First-principles data

a free-standing Hf$_{0.5}$Zr$_{0.5}$O$_{2}$ slab (parent phase: monoclinic P21/c, orientation: (010), cation layers: 6) (alternating Hf and Zr planes, 2 O per surface per 27 Å² cell replaced by 2 F each) was studied in r²SCAN+rVV10 (remark: not checked against measurements), where its deviation of the cation interplanar spacing d_1,2 from its bulk value (planes indexed from the higher-vacuum-level surface) equals 0.7 %, its deviation of the cation interplanar spacing d_2,3 from its bulk value (planes indexed from the higher-vacuum-level surface) equals 0.0 %, its deviation of the cation interplanar spacing d_3,4 from its bulk value (planes indexed from the higher-vacuum-level surface) equals 0.0 %, its deviation of the cation interplanar spacing d_4,5 from its bulk value (planes indexed from the higher-vacuum-level surface) equals -0.1 % and its deviation of the cation interplanar spacing d_5,6 from its bulk value (planes indexed from the higher-vacuum-level surface) equals 0.4 %.